Calculated properties

* Ta₃Ge₅As [C2]: HISS calculated band gap 0.00 eV